Computed values

Compound	Case	Functional	Remark	O 1s binding energy minus that of oxygen substituting for arsenic in charge state +1 [eV]
cubic GaAs	magnesium at the gallium position neighboring oxygen at the arsenic position (Mg_Ga–O_As), charge 0, atom: O with 2 Ga at 1.97 Å and 1 Mg at 2.00 Å, part of the defect	HSE06 ΔSCF on r²SCAN geometries	such values missed their lab check; one k-point can split like atoms by about 0.3 eV	-0.41